{"compound": "diamond cubic Si", "space_group": "Fd-3m", "system": "Pt on Si's site next to S on Si's site, charge 0, spin 1, about C3v symmetry, nucleus: Si with 4 Si at 2.36 Å, 5.94 Å from the atom with the most spin, mean of 6 alike", "method": "PBEsol on HSE06 geometries", "remark": "the ground state is unsure; a mean over unlike nuclei or directions; not a gapped ground state in this method; sensitive to the k-mesh; rough, as it's sensitive to the k-mesh; the isotropic part lacks core polarization", "²⁹Si isotropic hyperfine coupling constant [MHz]": -13.3, "A_dip(²⁹Si) (A∥ = A_iso + 2A_dip) [MHz]": -1.23}
{"compound": "3C-SiC", "space_group": "F-43m", "system": "Cu on Si's site, 3C polytype, charge 0, spin 3/2, about Td symmetry, nucleus: Si with 4 C at 1.86 to 1.89 Å, 3.09 Å from the atom with the most spin, mean of 12 alike", "method": "DFT-HSE06", "remark": "the isotropic part lacks core polarization", "²⁹Si isotropic hyperfine coupling constant [MHz]": 4.72, "A_dip(²⁹Si) (A∥ = A_iso + 2A_dip) [MHz]": -0.46}